{"compound": "HfMoGe", "space_group": "Pnma, No. 62", "system": "+0.5% uniaxial strain along [010]", "method": "HISS", "volume per atom [Å³/atom]": 16.9}